Calculated properties

According to r²SCAN+D3(BJ)-ATM, Pt2AuZn3 (No. 123) has a mean density of states in a window of roughly ±0.2 eV centred on EF of 0.247 states/eV per atom.

According to HISS, La2Ni3Ge (No. 187) has a mean density of states in a window of roughly ±0.2 eV centred on EF of 0.408 states/eV per atom.